Computed values

Within rev-vdW-DF2, tetragonal ZrNbN$_{2}$ (P4/mmm, #123) is found to have a mean density of states in a window of roughly ±0.2 eV centred on E$_{F}$ of 0.452 states/eV per atom and a ⟨v$_{F}$⟩ of 8.292 10⁵ m/s.
Mg2ScAsO2 (I4/mmm) (at 4 GPa) was studied in DFT (PBEsol), where its mean density of states in a window of roughly ±0.2 eV centred on E$_{F}$ equals 0.019 states/eV per atom.
Within DFT (PBEsol), rhombohedral Co$_{3}$NiGe$_{4}$ (R3, #146) (+1.6% isotropic strain within the (0001) plane) (remark: doubtful: the k-mesh, or the interpolation on it, may be too coarse) is found to have a mean density of states in a window of roughly ±0.2 eV centred on E$_{F}$ of 0.444 states/eV per atom.
tetragonal In$_{4}$Te$_{2}$SeS (I$\bar{4}$m2, #119) (+3% isotropic strain within the (001) plane) was studied in DFT (PBEsol), where its mean density of states in a window of roughly ±0.2 eV centred on E$_{F}$ equals 0.412 states/eV per atom and its average in-plane stress (tensile positive) equals 2.356 GPa.